Within optB86b-vdW on r2SCAN geometries, vacancy-mediated migration of manganese in RhAl in Pm-3m, No. 221 (Rh-site substitutional–vacancy pair, vacancy also on the Rh site) (remark: not checked against measurements; an upper bound; activation energies built on it missed their lab check) is found to have a migration energy for three-dimensional diffusion of 3.16 eV and a maximum saddle-point energy of the dopant-moving jumps, with the lowest dopant–vacancy pair as zero of 3.09 eV.
Within RPBE on r2SCAN geometries, migration of the magnesium interstitial in NbB2 in P6/mmm, No. 191 (remark: not checked against measurements) is found to have a migration energy in the (001) plane of 2.63 eV, a migration energy for three-dimensional diffusion of 2.88 eV, a solution energy at the highest saddle point, relative to bulk Mg of 12.07 eV, an energy of the true interstitial relative to the lowest-energy configuration, in which it occupies a host site of 2.24 eV and an activation energy for migration as a true interstitial, with no stop on a host atom's site of 0.39 eV.
Migration of the tin interstitial in Mo2C in Pbcn, No. 60 (lattice constants a < c < b) was studied in RPBE on r2SCAN geometries (remark: not checked against measurements), where its migration barrier Em (∥ [001]) equals 0.69 eV, its migration energy for three-dimensional diffusion equals 1.89 eV and its solution energy at the highest saddle point, relative to bulk Sn equals 8.24 eV.
Vacancy-mediated migration of sodium in RuSi in Pm-3m, No. 221 (Ru-site substitutional–vacancy pair, vacancy also on the Ru site) was studied in optB86b-vdW on r2SCAN geometries (remark: not checked against measurements; an upper bound; sensitive to the numerical settings; activation energies built on it missed their lab check), where its migration energy for three-dimensional diffusion equals 3.49 eV and its maximum saddle-point energy of the dopant-moving jumps, with the lowest dopant–vacancy pair as zero equals 1.31 eV.
Within RPBE on r2SCAN geometries, Fe migration by the interstitial mechanism in Ti2AlC in P63/mmc (remark: not checked against measurements) is found to have a migration energy in the (001) plane of 0.32 eV, an upper bound on the 3D migration barrier of 4.59 eV and a solution energy at the highest saddle point, relative to bulk Fe of 1.58 eV.
Vacancy-mediated migration of tin in ZrC in Fm-3m, No. 225 (Zr-site substitutional–vacancy pair, vacancy also on the Zr site) was studied in PBEsol on r2SCAN geometries (remark: not checked against measurements; a lower path may be missing; activation energies built on it missed their lab check), where its migration energy for three-dimensional diffusion equals 6.18 eV and its maximum saddle-point energy of the dopant-moving jumps, with the lowest dopant–vacancy pair as zero equals 4.55 eV.
Within r2SCAN, diffusion of the pair of substitutional S and a vacancy on Si sites along the (211) twin boundary in C11b MoSi2 (remark: not checked against measurements) is found to have a [1-20] migration barrier of 1.88 eV, a [21-5] migration barrier of 2.04 eV and a lowest-direction migration energy relative to bulk of 0.73 eV.
Vacancy-mediated migration of antimony in Ru in P63/mmc, No. 194 (Ru-site substitutional–vacancy pair, vacancy also on the Ru site) was studied in PBEsol on r2SCAN geometries (remark: not checked against measurements), where its migration energy in the (001) plane equals 2.60 eV, its upper bound on the 3D migration barrier equals 2.62 eV, its maximum saddle-point energy of the dopant-moving jumps, with the lowest dopant–vacancy pair as zero equals 0.88 eV and its Eb(solute–vacancy), with Eb > 0 for attraction equals 0.71 eV.